DFT results

With r2SCAN+rVV10, we obtain for Ba5P2 [C2/c] a states at the Fermi level of 0.52 per eV per atom.
With DFT (r2SCAN), we obtain for Co5Sn7 [I4mm] a states at the Fermi level of 0.41 per eV per atom.
With r2SCAN+rVV10, we obtain for GeIrS4 [C2/m] a states at the Fermi level of 0.79 per eV per atom.
With DFT (r2SCAN), we obtain for Ti5SbP2 [I4/mcm] a states at the Fermi level of 0.46 per eV per atom.
With DFT (r2SCAN), we obtain for HfPtZn [P-62m] a states at the Fermi level of 0.50 per eV per atom.
With DFT (r2SCAN), we obtain for Sr2RhAg [P4/mmm] a states at the Fermi level of 0.29 per eV per atom.
With DFT (r2SCAN), we obtain for La2Rh2Ga [Cmce] a states at the Fermi level of 0.84 per eV per atom.
With DFT (r2SCAN), we obtain for Sr2ScPt4Si3 [P-4m2] a states at the Fermi level of 0.40 per eV per atom.